First-principles data

Task: estimate the r²SCAN result for tetragonal NbV₂Mn₃ in P4/mmm, #123 (remark: may be wrong, to judge by measurements).
Answer: mean spins with what they induce (V) 2.29 μB

Task: estimate the r²SCAN result for Fr3(HSeO4)(SeO4) in Cm.
Answer: nearest neighbours (H–O) 1.05 Å, nearest neighbours (Se–O) 1.62 Å and nearest neighbours (Fr–O) 3.16 Å

Q: What does r²SCAN give for orthorhombic Tl₅SbO₅ in Cmc2₁, #36?
A: The electron density of states mass is 0.95 m_e, the effective density of conduction states at 300 K is 2.3e+19 per cm³, the distance to the next conduction band is 0.04 eV, the hole mass is 2.4 m_e, the hole density of states mass is 3.0 m_e and the effective density of valence states at 300 K is 1.3e+20 per cm³.

Task: estimate the r2SCAN+rVV10 shifted to the HSE06 gap result for monoclinic NaAsTe₂ in C2, #5.
Answer: refractive index at 589 nm (at 6° from c) 3.40, refractive index at 589 nm (along b) 3.86 and refractive index at 589 nm (nearly perpendicular to the bc plane) 5.98

Q: What does r2SCAN+rVV10 give for rhombohedral Sr₃Bi₂Te₂S₄ in R-3m, #166?
A: The energy above hull is 12 meV/atom, the cohesive energy is 4.07 eV/atom, the density is 5.45 g/cm³ and the formation energy with spin-orbit coupling is -1.457 eV/atom.

Q: What does r2SCAN+rVV10 give for orthorhombic CsSeCN in Pnma, #62?
A: The mean Bader charge (Cs) is 0.86 e, the mean Bader charge (C) is 0.67 e, the mean Bader charge (N) is -1.42 e and the mean Bader charge (Se) is -0.10 e.

Q: What does r²SCAN give for Li2SrPaF8 in I-4?
A: The electrons per atom (filled shells, Pa 6d) is 1.1, the band centre from the valence band top (filled shells, Pa 6d) is -7.49 eV, the electrons per atom (filled shells, Pa 5f) is 1.6, the band centre from the valence band top (filled shells, Pa 5f) is -2.48 eV, the electrons per atom (filled shells, F 2p) is 5.6 and the band centre from the valence band top (filled shells, F 2p) is -6.43 eV.

Task: estimate the r²SCAN result for tetragonal AgGa₂Al₅ in I4/mmm, #139.
Answer: plasma frequency 8.29 eV, rms Fermi velocity 11.8 ×10⁵ m/s, resistivity times mean free path 8.88 ×10⁻¹⁶ Ω m², lowest plasma frequency 8.26 eV, highest plasma frequency 8.37 eV and resistivity times mean free path along best axis 8.72 ×10⁻¹⁶ Ω m²